First-principles data

| crystal | symmetry | theory | remark | energy relative to the composition-weighted average of GaAs and BAs in their F4̄3m forms [meV per atom] |
|---|---|---|---|---|
| cubic GaB₃As₄ | P4̄3m | PBE | - | 173.1 |
| GaBAs2 | P-4m2 | PBEsol | doubtful: the cell and its end members may not have kept one structure | 181.9 |
| cubic Ga₃BAs₄ | P4̄3m | PBE | - | 108.4 |